Calculated properties

second intermediate in the aqueous cleavage of the Si-O bond of Si(OH)2F-OSiH3 (a cluster model of SiO2) by H3PO4 with H3O⁺, 3 further explicit waters, etchant at 1 mol/L, its parts already together, associative path; at this point: adduct by B3LYP-D4/C-PCM → Si–O distance to the leaving group 1.755 angstrom
the first transition state in the aqueous cleavage of the Si-O bond of Si(OH)F2-OSi(OH)3 (a cluster model of SiO2) by F⁻, 3 further explicit waters, etchant at 1 mol/L, associative path; at this point: Si-F forms by B3LYP-D4/C-PCM → Si–O distance to the leaving group 1.613 angstrom, imaginary frequency magnitude 201 cm⁻¹, internuclear distance of the nascent Si–F bond 2.259 angstrom, entering group–reaction centre–leaving group angle 83 deg